compound & symmetry & experiment & functional & enthalpy of formation [eV/atom] \\
\hline
WO$_3$ (tungstic oxide) & P-42$_1$m & WO3 (P21/c): formation enthalpy -201.45 kcal/mol (298 K, yellow form) & r²SCAN & -2.3 \\
MoReSe4 & Cm & - & optB88-vdW & -0.4 \\